Computed values

Compound, Case, Method, avg. d(Ce–O_carboxyl) [Å], Mean cerium–amine nitrogen bond length [Å], Average Ce–OH₂ bond length [Å], n_HB donated to outer-shell waters, Total number of HBs accepted from the outer solvating waters
[Ce(C6H6NO6)(H2O)5]⁰(aq), "capped square antiprismatic, doublet, ligand bound by 1 amine N and 3 carboxyl O; ligand, in any protonation state: nitrilotriacetate", B3LYP-D4/C-PCM with 12 explicit outer waters, 2.490, 2.787, 2.648, 7, 8